[r2SCAN meta-GGA] Co6B [P63/mmc]: enthalpy of formation = 0.03 eV/atom
[r2SCAN meta-GGA] Co2KTe2 [Cmcm]: mean atomic volume = 25.3 Å³/atom